{"compound": "LiZnPS4", "space_group": "I-4", "method": "r²SCAN", "remark": "signs depend on the cell's orientation", "e14 component of the piezoelectric stress tensor [C/m2]": -0.02, "e15 component of the piezoelectric stress tensor [C/m2]": -0.03, "e31 component of the piezoelectric stress tensor [C/m2]": -0.01, "e36 component of the piezoelectric stress tensor [C/m2]": -0.22}